DFT results

Within GFN1-xTB (tight binding), ordered Ge₀.₂₅Si₀.₇₅ (Cmcm) (-2.25% biaxial strain in the (001) plane) is found to have a strain energy Es of 11.62 meV/atom and an avg. in-plane stress (+ = tension) of -3.687 GPa.
Within DFT (r2SCAN), chalcopyrite CdSiAs2 (I-42d) (+2% biaxial strain in the (100) plane) is found to have a strain energy Es of 5.752 meV/atom and an avg. in-plane stress (+ = tension) of 1.884 GPa.
CuRuNbW (P2/m) was studied in BEEF-vdW, where its ΔHf equals 0.1 eV atom⁻¹.
PtS₂ (R3̄m) (-2.4% biaxial strain in the (0001) plane) was studied in HSE06+D3(BJ), where its theoretical lowest direct bandgap equals 1.854 eV.
Within DFT (PBEsol), Zr₂P₂O (C2/m) (-2% biaxial strain in the (100) plane) is found to have a density of states within about 0.2 eV of the Fermi energy of 0.178 states/eV per atom, a strain energy Es of 11.04 meV/atom and an avg. in-plane stress (+ = tension) of -5.035 GPa.
Within DFT (LDA), SrCa3Hg2Ge2 (P-4m2) is found to have a ΔHf of -0.7 eV atom⁻¹.
Zn₃LiBa₄Ge₄ (I4̄2m) was studied in DFT (r2SCAN), where its density of states within about 0.4 eV of the Fermi energy equals 0.333 states/eV per atom.
Within DFT (PBEsol), CaMg₂AsBi (P3m1) is found to have an elastic Debye temperature θD of 275.3 K.
Within DFT (PBEsol), Ir₄FeGe₃ (P4/mmm) (remark: without LO-TO splitting) is found to have a highest optical phonon frequency at Γ of 222 cm^-1.
ordered Mg₀.₇₅Hg₀.₂₅S₀.₅Se₀.₂₅Te₀.₂₅ (Cm) was studied in DFT (r2SCAN), where its V/N equals 27 Å^3/atom.
Within SevenNet-l3i5 (machine-learned potential), antiperovskite Sr₃NSb (-2% biaxial strain in the (001) plane) is found to have a strain energy Es of 7.225 meV/atom and an avg. in-plane stress (+ = tension) of -2.103 GPa.
ordered Hf₀.₅Zr₀.₅GeO₄ (I4̄m2) (+1.5% biaxial strain in the (100) plane) was studied in DFT (PBEsol), where its strain energy Es equals 7.518 meV/atom and its avg. in-plane stress (+ = tension) equals 6.686 GPa.
Within MS2, ordered Sr₀.₅Ba₀.₅O (I4₁/amd) (remark: doubtful: it includes the strain energy of another functional's geometry) is found to have a ΔHf of -2.8 eV atom⁻¹.
PbPt₂Zr₂Si (R3m) was studied in DFT (r2SCAN), where its CBM effective mass equals 0.97 m₀.
Within MS-B86bl, Pt₃Ir₆ZrHf₂ (C2/m) is found to have a V/N of 15 Å^3/atom.
Within PET-OMat-S (machine-learned potential), NiCo₄ (Immm) is found to have a B0 of 170 GPa.